Simulation summary

Calculations on Ca4AsNSe (I4mm, no. 107) with r²SCAN shifted to the HSE06 gap yield an index of refraction at 589 nm for light polarized perpendicular to the c-axis of 2.87 and an index of refraction along c at a wavelength of 589 nm of 2.65.

Calculations on rubidium germanium bromide (RbGeBr3) (R3m, no. 160) with r²SCAN+rVV10 yield a nearest-neighbour Ge–Br distance of 2.56 Å and a nearest-neighbour Rb–Br distance of 3.85 Å.

With r2SCAN meta-GGA, we obtain for the Y-Co-Zn compound Y6CoZn (I4/mmm, no. 139) an abs(CQ) for Zn of 2.76 MHz and a highest NQR transition frequency for Zn of 0.768 MHz.

With r²SCAN+rVV10, we obtain for Nb3SeBr7 (P3m1) a calculated minimum direct energy gap of 0.91 eV.

With r2SCAN meta-GGA, we obtain for Mo4MnSiB2 (I4/mcm) a N_4d(EF) of Mo in states/(eV·Mo atom) of 0.79, a N_3d(EF) of Mn in states/(eV·Mn atom) of 0.61, a N_3p(EF) of Si in states/(eV·Si atom) of 0.091 and a N_2p(EF) of B in states/(eV·B atom) of 0.099.

Calculations on K2SiO2S (P-1) with r2SCAN meta-GGA yield an average electron effective mass of 0.44 mₑ.

Calculations on TbBi2O4Br (P4/mmm) with r2SCAN meta-GGA yield a mn* parallel to the (001) plane of 0.22 mₑ and an electron effective mass along the c axis of 0.49 mₑ.

With r2SCAN meta-GGA, we obtain for Rb3Y3NpO8 (rubidium yttrium neptunium oxide) (R-3m, no. 166) an average volume per atom of 18.4 Å3/atom.